Simulation summary

crystal	symmetry	system	functional	result
L10 PtNi	-	-	DFT (r2SCAN)	lattice constant a 2.707 Å; lattice constant c 3.582 Å
Al11PdLa	C2/m	Co replacing Pd, 1-in-4 replacement	DFT (r2SCAN)	substitution energy 0.76 eV